First-principles data

formula	symmetry	case	method	RPBE molecular adsorption energy of NH3 [eV]
Ni2Ge	Pnma	(100) slab	RPBE	-0.72